First-principles data

Compound  Space group  Functional  Remark  Enthalpy of formation [eV/atom]  expt.
Bi8SeS5Te6  Pm, No. 6  PET-MAD-S 1.6+D3(BJ) (machine-learned potential)  -  -0.41  -
Ti3Ni3Ge2Si  P-62m, No. 189  PET-OMat-S (machine-learned potential)  -  -0.69  -
Fe4Pt3Pd2  C2/m  SevenNet-l3i5 (machine-learned potential)  doubtful: it relaxed to a cell whose proportions differ from the given one's by over 8%  -0.20  -
ScHf2Rh4Zn  R-3m, No. 166  DFT (PBEsol)  -  -0.86  -
Nb8Au  I4/mmm  PET-MAD-S 1.6 (machine-learned potential)  -  -0.06  -
BaSr3Ag4As2Sb2  Cm, No. 8  DFT (PBEsol)  -  -0.77  -
CaY2Zn2  P4/mbm, No. 127  HSE06 hybrid DFT  doubtful: it includes the strain energy of another functional's geometry  -0.21  -
Cd2GeSe4  I-42m, No. 121  HSE06 hybrid DFT  -  -0.57  -
K5LiSbAs  R3m, No. 160  DFT (PBEsol)  -  -0.39  -
Sr2Ca6SiGe3  Pm, No. 6  DFT (PBEsol)  -  -0.59  -
FrNa2Bi  Pmmn, No. 59  r²SCAN+D3(BJ)-ATM+SOC  -  -0.49  -
V3B2  P4/mbm, No. 127  PET-MAD-S 1.6 (machine-learned potential)  -  -0.78  formation enthalpy -303.76 kJ/mol (298 K)